crystal	system	method	remark	result
P substituting for Ti at the coincidence interface of C54 TiSi2(001) with Si-terminated 3C-SiC(111)	one solute atom per 0.59 nm², matched at 3:7 surface cells, rotated by 10.7°, SiC strained by 1.6% and 1%, with a the shortest axis and c the longest	r²SCAN	not checked against measurements; an idealized interface, with no sites tried inside the SiC; the two sides sheared, so it depends on the coverage; includes a transfer of charge that parted faces wouldn't have	free-surface segregation energy from a substitutional site in bulk TiSi2 (negative if bound) (solute on the SiC fracture surface) -5.02 eV
As substituting for Si at the coincidence interface of C54 TiSi2(001) with Ta-terminated WC-type TaN(0001)	interfacial area of 1.38 nm² per solute, 7:19 surface-cell matching, rotated 4.2°, strains of -1.2% and -1.8% applied to TaN, a the shortest and c the longest lattice axis	r²SCAN	not checked against measurements; an idealized interface, with no sites tried inside the TaN; the host has moments that may be an artifact; the conductor would break within itself first	free-surface segregation energy from a substitutional site in bulk TiSi2 (negative if bound) (solute on the TiSi2 fracture surface) -0.88 eV